| Formula | Space group | Theory | Calculated energy band gap [eV] |
|---|---|---|---|
| GeTi$_{2}$SnO$_{8}$ | R3m, No. 160 | DFT-HSE06 | 5.39 |